Crystal; Symmetry; Case; Functional; Remark; Result
cotunnite-type SrH2; Pnma; -1.2% biaxial strain in the (001) plane; DFT-PBE; -; "directionally averaged hole effective mass (harmonic mean) 3.243 mₑ; strain energy Es 1.149 meV per atom; mean in-plane stress σ∥ (positive = tensile) -0.920 GPa"
Hf4Pt3NiGe4; R3m; with the lattice vectors of Ti4Pt3NiGe4; DFT-r2SCAN; -; directionally averaged hole effective mass (harmonic mean) 0.452 mₑ
In2Sc3N5; C2/m; -; revPBE; -; directionally averaged hole effective mass (harmonic mean) 0.511 mₑ
Mg2GeO2S2; Cm; -; DFT-PBEsol; -; directionally averaged hole effective mass (harmonic mean) 0.583 mₑ
hexagonal tungsten trioxide; P6/mmm; uniaxially strained by +1% along [11-20]; GLLB-SC; doubtful; directionally averaged hole effective mass (harmonic mean) 2.181 mₑ
GeSiO4; C2221; uniaxial [001] strain of +2%, laterally clamped; DFT-PBE; -; directionally averaged hole effective mass (harmonic mean) 2.587 mₑ
SbSe2; C2/c; -; DFT-PBEsol; doubtful: the gap is so narrow that the bands may be inverted; directionally averaged hole effective mass (harmonic mean) 0.126 mₑ
CsPt2Se3; R-3m; with the lattice vectors of CsPt2S3; DFT-PBEsol; doubtful; directionally averaged hole effective mass (harmonic mean) 1.157 mₑ
Ca2TiSnO6; P4/mmm; at 9 gigapascals; DFT-PBEsol; doubtful; directionally averaged hole effective mass (harmonic mean) 1.104 mₑ
Ga8PAs6Sb; Pmm2; (001) biaxial strain, ε = -1%; DFT-PBEsol; -; "directionally averaged hole effective mass (harmonic mean) 0.067 mₑ; strain energy Es 1.779 meV per atom; mean in-plane stress σ∥ (positive = tensile) -1.158 GPa"
Zn4S3Se; Pm; uniaxially strained by +0.75% along [001]; mBJ; -; directionally averaged hole effective mass (harmonic mean) 0.589 mₑ
YInAlN3; P3m1; -; WC; -; directionally averaged hole effective mass (harmonic mean) 0.717 mₑ
AlInN2; Cm; +0.75% biaxial strain in the (001) plane; vdW-DF2; -; directionally averaged hole effective mass (harmonic mean) 0.441 mₑ
SnGe4SeTe4; Cm; (010) biaxial strain, ε = +1%; DFT-r2SCAN; -; "directionally averaged hole effective mass (harmonic mean) 0.207 mₑ; strain energy Es 1.034 meV per atom; mean in-plane stress σ∥ (positive = tensile) 0.654 GPa"
GaAl2As3; P3m1; -; DFT (LDA); -; directionally averaged hole effective mass (harmonic mean) 0.170 mₑ
SiO2 (silica); C2; -; DFT-PBE; doubtful; directionally averaged hole effective mass (harmonic mean) 4.707 mₑ